According to DFT-PBEsol, Ru2PtAl3 (space group Cmmm) (under 4.5 GPa pressure) has a cell volume per atom of 13.1 Å^3/atom.
At the SevenNet-l3i5 (machine-learned potential) level, HgZn3SeTe3 (space group Pmm2) ([100]–[010] shear strain: +2.25%) (remark: without LO-TO splitting) shows an ω_max(Γ) of 183 cm⁻¹.
At the r²SCAN+D3(BJ)-ATM level, Ba2Y2O5 (space group Ima2) shows a formation energy per atom of -3.40 eV atom⁻¹.
At the HISS level, Ga4AlN2As3 (space group R3m) shows a density of states within about 0.2 eV of the Fermi energy of 0.045 states/eV per atom.
At the DFT (LDA) level, RbCaSbCl6 (space group P312) (remark: doubtful: it relaxed to a cell whose proportions differ from the given one's by over 8%) shows an effective mass of electrons of 0.91 m_0.
According to DFT (LDA), HfZrPtSe3STe2 (space group Cm) (remark: doubtful: the gap is so narrow that the bands may be crossed or inverted) has a calculated band gap Eg of 0.13 eV.
At the DFT (LDA) level, ScAgSe2 (space group C2/m) (remark: doubtful: it includes the strain energy of another functional's geometry) shows a formation energy per atom of -1.03 eV atom⁻¹.
At the DFT-r2SCAN level, KInS (space group P21/m) shows a calculated lowest direct band-gap energy E_dir of 1.577 eV.
According to DFT-r2SCAN, Y3PS2 (space group P-3m1) has a lattice parameter a of 3.951 angstrom, a cell length c of 9.646 angstrom, a density of 4.606 g/cc, an avg. NN distance rNN of 2.772 angstrom and an average distance between P and its 6 nearest neighbours of 2.769 angstrom.
According to r²SCAN0, YSc3O8 (space group Cm) ((010) biaxial strain, ε = -0.8%) has a calculated lowest direct band-gap energy E_dir of 6.692 eV.
According to DFT-PBEsol, CaPdCuGe2 (space group I-4m2) (remark: without LO-TO splitting) has an ω_max(Γ) of 235 cm⁻¹.
At the DFT-PBEsol level, Y2SiGeO7 (space group P21/m) shows a longitudinal sound speed in the polycrystalline material of 6.280 km/s, a transverse acoustic velocity vT in polycrystalline form of 3.473 km/s and a Debye temperature ΘD from the average sound velocity of 488.6 K.